Within HSE06 hybrid DFT, the Sn–W complex (Sn_Hf–W_Hf) in monoclinic hafnium oxide (charge -1, spin 1/2, about C1 symmetry, nucleus: O with 2 Hf at 2.01 to 2.10 Å and 1 Sn at 2.06 Å, 4.61 Å from the atom with the most spin) (remark: this charge is never the stable one; may be spin-contaminated) is found to have an isotropic hyperfine parameter a for ¹⁷O of 53.0 MHz, an A_dip(¹⁷O) (A∥ = A_iso + 2A_dip) of 8.30 MHz, an oxygen-17 quadrupole coupling constant (QCC) of -2.00 MHz, a quadrupole asymmetry parameter of 0.59, a net spin within the atom's Voronoi cell of -0.051 electrons and an atomic s spin population ρ_s (PAW sphere) of -0.006 electrons. Within r2SCAN on HSE06 geometries, the La–vacancy complex (La_Hf–V_O) in HZO (Pc, monoclinic) (polar orthorhombic phase, Hf and Zr in alternate (001) planes, charge 0, spin 1/2, on the O site with 2 Hf and 1 Zr at a mean 2.11 Å, about C1 symmetry, nucleus: O with 2 Hf at 2.12 to 2.24 Å and 2 Zr at 2.15 to 2.20 Å, 2.2 Å from the atom with the most spin) (remark: in a test radical the isotropic part was over 25% off the all-electron value) is found to have an isotropic hyperfine parameter a for ¹⁷O of -11.2 MHz and an A_dip(¹⁷O) (A∥ = A_iso + 2A_dip) of -1.53 MHz. Within DD-PBE0 on HSE06 geometries, the Ga–Si complex (Ga_Al–Si_Al) in corundum (alumina) (charge 0, spin 1/2, about C3 symmetry, nucleus: O with 4 Al at 1.82 to 2.02 Å, 4.17 Å from the atom with the most spin, mean of 3 alike) (remark: this charge is never the stable one) is found to have an isotropic hyperfine parameter a for ¹⁷O of -8.24 MHz, an A_dip(¹⁷O) (A∥ = A_iso + 2A_dip) of -0.68 MHz and a net spin within the atom's Voronoi cell of 0.005 electrons. The Ga–N complex (Ga_Zr–N_O) in monoclinic zirconia (charge -1, spin 1/2, on the O site with 3 Zr at a mean 2.09 Å, about C1 symmetry, nucleus: O with 3 Zr at 2.04 to 2.17 Å, 2.96 Å from the atom with the most spin) was studied in PBEsol on HSE06 geometries (remark: this charge is never the stable one), where its isotropic hyperfine parameter a for ¹⁷O equals -4.17 MHz, its A_dip(¹⁷O) (A∥ = A_iso + 2A_dip) equals -4.73 MHz, its oxygen-17 quadrupole coupling constant (QCC) equals -0.63 MHz and its net spin within the atom's Voronoi cell equals 0.031 electrons. Ta on Ga's site in β-Ga2O3 (C2/m) (charge +1, spin 1/2, on the Ga site with 6 O at a mean 2.00 Å, about Cs symmetry, nucleus: O with 3 Ga at 1.89 to 2.08 Å and 1 Ta at 2.14 Å, 2.14 Å from the atom with the most spin, mean of 2 alike) was studied in HSE06 hybrid DFT (remark: sensitive to the k-mesh), where its isotropic hyperfine parameter a for ¹⁷O equals -3.42 MHz, its A_dip(¹⁷O) (A∥ = A_iso + 2A_dip) equals -2.38 MHz, its oxygen-17 quadrupole coupling constant (QCC) equals -2.44 MHz, its quadrupole asymmetry parameter equals 0.53, its net spin within the atom's Voronoi cell equals 0.039 electrons and its p contribution to the site's PAW-sphere spin magnetisation equals 0.002 electrons. Within PBEsol on HSE06 geometries, the Li–Na complex (Li_Mg–Na_Mg) in cubic magnesium oxide (Fm-3m, cubic) (charge -1, spin 1/2, about Cs symmetry, nucleus: O with 4 Mg at 2.03 to 2.16 Å and 1 Na at 2.26 Å, with the most spin) (remark: HSE06, which gave the structure, may spread the hole too far) is found to have an isotropic hyperfine parameter a for ¹⁷O of -14.0 MHz, an A_dip(¹⁷O) (A∥ = A_iso + 2A_dip) of -60.1 MHz, an oxygen-17 quadrupole coupling constant (QCC) of -7.33 MHz and a net spin within the atom's Voronoi cell of 0.405 electrons. Within r2SCAN on HSE06 geometries, Ge on Si's site next to interstitial Cu in α-quartz SiO2 (P3221) (charge +2, spin 1/2, about C1 symmetry, nucleus: O with 1 Si at 1.68 Å, 1 Ge at 1.78 Å and 1 Cu at 2.16 Å, 2.16 Å from the atom with the most spin) (remark: in a test radical the isotropic part was over 25% off the all-electron value) is found to have an isotropic hyperfine parameter a for ¹⁷O of -32.5 MHz and an A_dip(¹⁷O) (A∥ = A_iso + 2A_dip) of -9.64 MHz.